First-principles data

We ran HSE06 on a scandium dopant on a hafnium site (ScHf) in hafnium oxide HfO2 (space group #29) (charge +1, spin 1, about C1 symmetry, nucleus: O with 1 Sc at 2.15 Å and 2 Hf at 2.23 to 2.25 Å, with the most spin, mean of 2 alike) (remark: a lower, rearranged state exists; the electron may be partly the host's own) and found that its oxygen-17 hyperfine interaction tensor eigenvalue closest to zero is 36.2 MHz, its oxygen-17 hyperfine interaction tensor eigenvalue with the middle absolute value is 37.7 MHz, its largest-magnitude principal value of the ¹⁷O hyperfine tensor is -145 MHz and its core-polarisation term of the isotropic ¹⁷O HFCC is 52.2 MHz.
When Ca on Zr's site next to interstitial H in monoclinic ZrO2 (space group P21/c) (charge 0, spin 1/2, about C1 symmetry, nucleus: O with 1 H at 1.83 Å, 2 Zr at 2.02 to 2.09 Å and 1 Ca at 2.25 Å, 2.77 Å from the atom with the most spin) is calculated with HSE06 (remark: this charge is never the stable one), the oxygen-17 hyperfine interaction tensor eigenvalue closest to zero is -0.53 MHz, the oxygen-17 hyperfine interaction tensor eigenvalue with the middle absolute value is -0.70 MHz, the largest-magnitude principal value of the ¹⁷O hyperfine tensor is -10.4 MHz and the core-polarisation term of the isotropic ¹⁷O HFCC is 2.50 MHz.